DFT results

Within PET-OMAD-S+D3(BJ) (machine-learned potential), zinc-blende InSb [F-43m] (+2% uniaxial strain along [110]) is found to have a frequency of the lowest Γ-point optical mode (negative values denote imaginary frequencies) of 180.3 cm⁻¹, a directionally averaged lattice thermal conductivity κL at room temperature of 12.35 W m⁻¹ K⁻¹ and an average κL at room temperature (isotopically pure) of 12.42 W m⁻¹ K⁻¹. Experiment gives unstrained InSb (F-43m) a thermal conductivity of 0.17 W/(cm K) (273 K).

HgCu [P-6m2] was studied in DFT-PBEsol, where its frequency of the lowest Γ-point optical mode (negative values denote imaginary frequencies) equals 99.99 cm⁻¹.

Within PET-MAD-S 1.6 (machine-learned potential), In4SSe5 [C2/m, No. 12] is found to have a frequency of the lowest Γ-point optical mode (negative values denote imaginary frequencies) of -34.19 cm⁻¹.

Within rev-vdW-DF2, intermetallic HfPdIn2 [P4/mmm, No. 123] is found to have a frequency of the lowest Γ-point optical mode (negative values denote imaginary frequencies) of 72.77 cm⁻¹.